crystal & symmetry & functional & remark & result \\
\hline
Ca2InRuO6 & C2/m & DFT-r2SCAN & without LO-TO splitting & highest zone-center phonon 755 cm⁻¹ \\
AuPdPtTi & I-4m2, #119 & DFT-r2SCAN & - & states at Fermi level with spin-orbit coupling 0.37 per eV per atom \\
CuGeO6Te & C2/c, #15 & r2SCAN and HSE06 & - & highest polar longitudinal frequency 764 cm-1 \\
perovskite samarium manganite & - & r2SCAN+U & - & mean phonon frequency (Sm) 137 cm-1; mean phonon frequency (Mn) 287 cm-1; mean phonon frequency (O) 407 cm-1 \\